Calculated properties

crystal & symmetry & case & functional & result \\
\hline
tetragonal CoAuAgIn & I-4m2, tetragonal & - & AM05 & mean density of states in a window of roughly ±0.4 eV centred on E_F 0.820 states/eV per atom; maximum local spin moment 1.191 μ_B \\
orthorhombic Gd4SnPTe2 & Imma, orthorhombic & C2/m site ordering, fraction of unlike pairs = 62% & HSE06 & degree of spin polarisation around E_F 21.66 %; maximum local spin moment 7.095 μ_B \\
trigonal In2Al4As5P & P3m1, trigonal & - & r²SCAN+D3(BJ) & average electron effective mass 0.40 m0 \\
triclinic C6H2B2Cl2O4 & P-1, triclinic & at a pressure of 2 GPa & B3LYP & calculated bandgap energy 4.73 eV \\
tetragonal YTaGe & P4/nmm, tetragonal & - & HSE06 & bulk modulus B_0 114 GPa \\
tetragonal LuPdSn2 & P4/nmm, tetragonal & - & PET-OMat-S (machine-learned potential) & C44 26.44 GPa; ν_H 0.325; polycrystalline P-wave velocity 3.264 km/s; polycrystalline transverse sound velocity 1.662 km/s; Debye temperature Θ_D from the average sound velocity 196.2 K \\
Cu3In2 & Cmce & - & BEEF-vdW & mean density of states in a window of roughly ±0.2 eV centred on E_F 0.321 states/eV per atom \\
orthorhombic V2Al5Fe & Cmmm, orthorhombic & - & r2SCAN & calculated bandgap energy 0.00 eV \\